DFT results

Within HSE06 + transition-state theory with a kT/h prefactor, a Si dangling bond (backed by two Si and one Ge, a centre of the Pb family) near the interface of SiO2 on strained Si0.75Ge0.25(001), lattice-matched in-plane to Si (0.9 Å into the Si0.75Ge0.25 from interface 1, total charge +1, reaction: Si-H + H in a bond of the channel → bare Si + H2) (remark: one path at one site in one model; this method missed its lab check) is found to have a log10 of the zero-point-corrected reverse rate per second (at 125 °C) of 5.6 and a log10 of the zero-point-corrected reverse rate per second (at 400 °C) of 8.8.